Computed values

Sr2AuAsO6 [C2/m, no. 12]
functional: LMBJ
remark: doubtful
directionally averaged hole effective mass (harmonic mean): 3.219 m0

PtCo3 [Pm-3m], on the lattice of PtCu3
functional: EAM (force field)
remark: without LO-TO splitting
highest phonon wavenumber at q = 0 (without LO–TO splitting): 281 cm-1

SrTeWO6 [P3, no. 143]
functional: PET-OMat-S (machine-learned potential)
mean atomic volume: 15.8 Å3/atom

ordered In0.4Ga0.2Al0.4P [I-4m2, no. 119]
functional: MACE-MPA-0 (machine-learned potential)
lowest optical phonon frequency at Γ (imaginary shown as negative): 60.10 cm-1

Rb2Sn2SbBi [P3m1, no. 156]
functional: SevenNet-l3i5 (machine-learned potential)
mean atomic volume: 42.1 Å3/atom

Hf4Ru3Co [Pmmm]
functional: r²SCAN
electronic density of states near the Fermi level (within about 0.2 eV): 0.362 states/eV per atom
spin polarisation in the vicinity of the Fermi level: 44.53 %
largest local spin magnetic moment μ_spin: 1.547 μB

MnFe3Pd3Ni [Pmm2], at 2 GPa
functional: r²SCAN
net spin moment: 1.86 μ_B/atom

K2SrPbSi2O7 [P3, no. 143], in the K2SrPbGe2O7 lattice
functional: r²SCAN
absorption edge at α = 10 μm⁻¹: 4.191 eV
reflectance (589 nm): 7.883 %
real refractive index (589 nm): 1.781
extinction coefficient at 589 nm: 0.000
real refractive index (193 nm): 1.675
extinction coefficient at 193 nm: 0.522

KGe6 [Cmcm]
functional: HISS
mean atomic volume: 22.8 Å3/atom

Mg2TeO5 [Cmcm]
functional: r²SCAN
formation energy: -2.15 eV/atom

VCo4Al3 [P4/mmm]
functional: GGA-PBEsol
mean atomic volume: 11.4 Å3/atom

Fe2Ir [Cmcm, no. 63]
functional: GGA-PBEsol
remark: not the ground state
mean atomic volume: 11.3 Å3/atom